H-terminated Si(001)-(2×1) under +3.0% in-plane strain, reaction GeH4(g) + H* → GeH3* + H2(g) (exchange with a surface group; the two bonds swap partners) at a surface Si atom, A = 2.51 nm² per surface cell by HSE06-D3(BJ)//r2SCAN+rVV10 with a CCSD(T) cluster correction (remark: not checked against measurements; a lower path may exist) => surface reaction barrier from the adsorbed reactant, E_act 2.94 eV, E_TS − E(separated reactants) 2.66 eV, ΔE‡_rev (adsorbed products) 2.97 eV, ΔE‡_overall, largest rise from any state to a subsequent one, desorption step included 2.94 eV
amorphous SiO2 with 4.1 OH per nm², carrying the product of O-H* + MoOCl4 → O-MoOCl3* + HCl, reaction MoOCl3* + H2 → MoHCl3(OH)*, 1.45 nm² cell by r2SCAN+rVV10 (remark: not checked against measurements; one patch of a glass that a learned potential made; the slab has a lower form) => E_TS − E_IS, with the adsorbed state as initial state (IS) 2.21 eV, energy of the transition state with respect to the separated reactants 2.19 eV, ΔE_rxn (separated reactants → adsorbed products) 1.09 eV
Si(110) surface with its remaining dangling bonds terminated by H, reaction Ge2H5* → GeH* + GeH4(g) (elimination from an adsorbed fragment; the group's GeH3 leaves with one of its own H atoms) at two bonded surface atoms (Ge-Ge2H5 and Ge-H), A = 1.25 nm² per surface cell by HSE06-D3(BJ)//r2SCAN+rVV10 (remark: not checked against measurements; the products lie above the transition state; the saddle covers only part of the step) => forward reaction barrier, E_a,fwd 1.45 eV, ΔE‡_overall, largest rise from any state to a subsequent one, desorption step included 1.64 eV